| crystal | space group | functional | result |
|---|---|---|---|
| TiIrGe | Ima2, #46 | r2SCAN | N(E_F) including spin-orbit coupling 0.68 per eV per atom |
| Mg2Ir2Al | P4/mbm | r2SCAN | N(E_F) including spin-orbit coupling 0.16 per eV per atom; E_coh with spin-orbit coupling 4.53 eV atom⁻¹ |